Task: estimate the r2SCAN+rVV10 result for Cr replacing Zr in Zr3O (P6322) (1 out of 18) (remark: doubtful: it includes the strain energy of another functional's geometry).
Answer: energy of substitution 1.71 eV

Q: What does mBEEF give for Mo replacing vanadium (site 3 of 3) in Ta4V3Rh (P4/mmm) (1 out of 12) (remark: doubtful: it includes the strain energy of another functional's geometry)?
A: The energy of substitution is -0.42 eV.

Task: estimate the mBEEF result for Au substituting for V in zircon-type LuVO4 (I41/amd) (1 in 8) (remark: doubtful: it includes the strain energy of another functional's geometry).
Answer: energy of substitution 11.99 eV

Q: What does PET-OMAD-S (machine-learned potential) give for Hf substituting for Ta (site 2 of 2) in Ta3Mo8 (C2/m) (1 in 9)?
A: The energy of substitution is 0.16 eV.